According to Boltzmann equation in the hybrid HSE06, Y₂ZrO₅ [Cmc2₁] has a share of the lattice thermal conductivity that is tunnelling between modes at 300 K by the Boltzmann equation in HSE06 of 4.40 %, a ratio of the best direction's lattice thermal conductivity to the worst's at 300 K by the Boltzmann equation in HSE06 of 1.38, a lattice thermal conductivity in its worst direction at 300 K by the Boltzmann equation in HSE06 of 7.71 W/(m K), a mean width of the phonons, as a share of their frequency, at 300 K by the Boltzmann equation in HSE06 of 1.91 % and a mean lattice thermal conductivity in HSE06 at 300 K of 9.6 W/(m K).

According to Boltzmann equation in the hybrid HSE06, LiAlSe₂ (lithium aluminum diselenide) [Pna2₁] has a share of the lattice thermal conductivity that is tunnelling between modes at 300 K by the Boltzmann equation in HSE06 of 1.21 %, a ratio of the best direction's lattice thermal conductivity to the worst's at 300 K by the Boltzmann equation in HSE06 of 1.18, a lattice thermal conductivity in its worst direction at 300 K by the Boltzmann equation in HSE06 of 8.09 W/(m K), a mean width of the phonons, as a share of their frequency, at 300 K by the Boltzmann equation in HSE06 of 1.31 %, a mean lattice thermal conductivity at 300 K by the Boltzmann equation in HSE06 of 8.73 W/(m K) and a mean lattice thermal conductivity in HSE06 at 300 K in grains of 20 nm of 2.01 W/(m K).

At the Boltzmann equation in the hybrid HSE06 level, GdGaO3 [Pnma] shows a share of the lattice thermal conductivity that is tunnelling between modes at 300 K by the Boltzmann equation in HSE06 of 8.06 % and a mean width of the phonons, as a share of their frequency, at 300 K by the Boltzmann equation in HSE06 of 2.43 %.

At the Boltzmann equation in the hybrid HSE06 level, Zn₂PbSiP₄ [I4̄] shows a share of the lattice thermal conductivity that is tunnelling between modes at 300 K by the Boltzmann equation in HSE06 of 0.35 %, a ratio of the best direction's lattice thermal conductivity to the worst's at 300 K by the Boltzmann equation in HSE06 of 1.17, a lattice thermal conductivity in its worst direction at 300 K by the Boltzmann equation in HSE06 of 16.79 W/(m K), a mean width of the phonons, as a share of their frequency, at 300 K by the Boltzmann equation in HSE06 of 0.83 % and a mean lattice thermal conductivity in HSE06 at 300 K of 18.7 W/(m K).

At the Boltzmann equation in the hybrid HSE06 level, spinel ZnSc₂O₄ shows a share of the lattice thermal conductivity that is tunnelling between modes at 300 K by the Boltzmann equation in HSE06 of 3.77 %, a ratio of the best direction's lattice thermal conductivity to the worst's at 300 K by the Boltzmann equation in HSE06 of 1.00, a lattice thermal conductivity in its worst direction at 300 K by the Boltzmann equation in HSE06 of 15.17 W/(m K), a mean width of the phonons, as a share of their frequency, in HSE06 at 300 K of 1.7 % and a mean lattice thermal conductivity at 300 K by the Boltzmann equation in HSE06 of 15.17 W/(m K).

At the Boltzmann equation in the hybrid HSE06 level, LiAlS₂ (lithium aluminum disulfide) [I4̄2d] shows a share of the lattice thermal conductivity that is tunnelling between modes at 300 K by the Boltzmann equation in HSE06 of 1.02 %, a ratio of the best direction's lattice thermal conductivity to the worst's at 300 K by the Boltzmann equation in HSE06 of 1.37, a lattice thermal conductivity in HSE06 at 300 K in the worst direction of 18.44 W/(m K), a mean width of the phonons, as a share of their frequency, at 300 K by the Boltzmann equation in HSE06 of 0.86 % and a mean lattice thermal conductivity at 300 K by the Boltzmann equation in HSE06 of 20.70 W/(m K).

According to Boltzmann equation in the hybrid HSE06, PbZn2SnN4 [Pmn21] has a share of the lattice thermal conductivity that is tunnelling between modes at 300 K by the Boltzmann equation in HSE06 of 0.40 %, a ratio of the best direction's lattice thermal conductivity to the worst's at 300 K by the Boltzmann equation in HSE06 of 1.28, a lattice thermal conductivity in its worst direction at 300 K by the Boltzmann equation in HSE06 of 27.29 W/(m K), a mean width of the phonons, as a share of their frequency, at 300 K by the Boltzmann equation in HSE06 of 0.42 % and a mean lattice thermal conductivity in HSE06 at 300 K of 31.3 W/(m K).

At the Boltzmann equation in the hybrid HSE06 level, V₂Si₂O₇ [P1̄] shows a share of the lattice thermal conductivity that is tunnelling between modes at 300 K by the Boltzmann equation in HSE06 of 7.07 % and a mean width of the phonons, as a share of their frequency, at 300 K by the Boltzmann equation in HSE06 of 2.53 %.